Simulation summary

* Ca5MnP4 (space group Cm), (010) surface, 6.1 Å film: r2SCAN (remark: not the ground state) magnetic moment 0.4 μB per atom
* Cr1 Ga1 Se3 (space group P2₁/m), 2D sheet, layer count 2: HISS magnetic moment 0.6 μB per atom
* Br1 Eu2 P1(10-10) surface (space group R-3m), thickness t = 6.1 Å: HSEsol magnetic moment 3.5 μB per atom
* Li2 N2 U1 (space group P-3m1): LDA magnetic moment 0.2 μB per atom
* Co1 Ru2 (space group P-6m2): PBEsol magnetic moment 0.3 μB per atom
* Cu2 F12 Si1 Sn1 (space group P-1): r2SCAN (remark: doubtful: two programs disagree under PBEsol) magnetic moment 0.1 μB per atom
* Cl1 Er1 O3 Se1(010) surface (space group Pnma), thickness t = 6.9 Å: PBEsol magnetic moment 0.5 μB per atom
* Co2 Fe3 Ni2(11-20) surface (space group R3m), thickness t = 6.2 Å: PBEsol magnetic moment 1.9 μB per atom
* F4 Ni1 Sr1 (space group Cmc2₁): r²SCAN+rVV10 (remark: not the ground state) magnetic moment 0.3 μB per atom
* Co1 Mg1 Sc2(110) surface (space group P4/mmm), thickness t = 8.8 Å: HSE06 magnetic moment 0.0 μB per atom
* Pt1 S1 Se3 V1 (space group Cm), 2D sheet, 1 monolayer: r²SCAN+D3(BJ) magnetic moment 0.2 μB per atom
* CoNi4Cu5 (space group C2/m), (110) surface, 10.1 Å film: PBEsol magnetic moment 0.4 μB per atom